Computed values

| Crystal | Space group | Theory | Remark | Result |
|---|---|---|---|---|
| Sc$_{2}$CoCu | P4/mmm | r²SCAN+rVV10 | the magnetic order is undecided | largest atomic magnetic moment 1.30 μ_B; net magnetization 0.00 T; magnitude of the spin polarisation P at the Fermi energy 0.0 %; min(E$_{non}$-FM) − E$_{FM}$ -3.8 meV per magnetic atom |
| KMnSe2 | I-4m2 | r²SCAN | - | largest atomic magnetic moment 3.93 μ_B; net magnetization 0.44 T; magnitude of the spin polarisation P at the Fermi energy 100 %; min(E$_{non}$-FM) − E$_{FM}$ 34 meV per magnetic atom |
| Sr$_{3}$SnN | Pm-3m | r²SCAN | - | largest atomic magnetic moment 0.20 μ_B; net magnetization 0.03 T; magnitude of the spin polarisation P at the Fermi energy 34 %; min(E$_{non}$-FM) − E$_{FM}$ 5 meV per magnetic atom |
| Li2NiF4 | I4/mmm | r²SCAN+U | - | largest atomic magnetic moment 1.73 μ_B; net magnetization 0.00 T; min(E$_{non}$-FM) − E$_{FM}$ -53 meV per magnetic atom |
| MnPd3N | Pm-3m | r²SCAN | the magnetic order is undecided | largest atomic magnetic moment 4.52 μ_B; net magnetization 0.00 T; magnitude of the spin polarisation P at the Fermi energy 0.0 %; min(E$_{non}$-FM) − E$_{FM}$ -2 meV per magnetic atom |
| MnO(OH) | Cm | r²SCAN | - | largest atomic magnetic moment 3.21 μ_B; net magnetization 0.00 T; min(E$_{non}$-FM) − E$_{FM}$ -56 meV per magnetic atom |
| SrCo$_{2}$P$_{2}$ | I4/mmm | GGA-PBEsol | the magnetic order is undecided | largest atomic magnetic moment 0.33 μ_B; net magnetization 0.10 T; magnitude of the spin polarisation P at the Fermi energy 33 %; min(E$_{non}$-FM) − E$_{FM}$ 1 meV per magnetic atom |
| ZnMnO$_{2}$ | P3m1 | r²SCAN+U | - | largest atomic magnetic moment 3.98 μ_B; net magnetization 0.00 T; min(E$_{non}$-FM) − E$_{FM}$ -111 meV per magnetic atom |